CsSc4Ru2Te2 (P4/mmm) by PBE -> density ρ 5.16 g/cc, atomization energy per atom 4.83 eV per atom, density of states at the Fermi energy 0.39 per eV per atom
PbBiO(PO4) (P-1, No. 2) by PET-MAD corrected by r2SCAN, by classical dynamics (remark: an upper limit) -> log₁₀ of the oxygen self-diffusion coefficient (or its upper limit) from molecular dynamics with a DFT-corrected interatomic potential at 1200 K with 2% of O sites vacant -8.41 cm²/s, log₁₀ σ_O (ionic, 1200 K, 2% of O sites vacant, value or upper limit) -3.04 log₁₀ of S/cm
BaUO4 (P21/c, No. 14) by HSE06 -> calculated smallest direct gap 3.92 eV
Tl3ZnF5 (P1, No. 1) by r2SCAN -> decomposition energy ΔEd (compound minus competing phases) 46 meV/atom
LaZr2W3Os3 (P-3m1) by r2SCAN -> magnetization M 0.00 μB per atom
HgIBr (Pmmn, No. 59) by rev-vdW-DF2 -> heat of formation -0.32 eV per atom
Y2CI2 (R-3m, No. 166) by HSE06 -> calculated bandgap energy 1.17 eV
CeCo2Ge2 (I4/mmm, No. 139) by r2SCAN -> density ρ 8.10 g/cc, decomposition energy ΔEd (compound minus competing phases) -33 meV/atom, atomization energy per atom 4.78 eV per atom, density of states at the Fermi energy 0.78 per eV per atom
In2AsP under −1% strain by golden rule with model ε(q) on k·p from HSE with spin-orbit coupling, exact exchange interpolated by composition -> log10 of the direct eeh Auger coefficient -30.03 cm⁶/s, base-10 logarithm of the direct hole Auger coefficient -28.44 cm⁶/s
CeCo2Si2 (103) surface (I4/mmm, No. 139) by r2SCAN -> workfunction 3.80 eV
Tl primary knock-on atom in GaAs strained by +1% by VASP (LDA) -> atomic displacement threshold energy (Ed) 11.3 eV, critical electron energy for knock-on displacement 647 keV, Frenkel defect energy 5.00 eV, defect-pair relaxation volume -1.50 Å^3
orthorhombic YCoO3 by r2SCAN+U -> V/N 10.2 Å^3/atom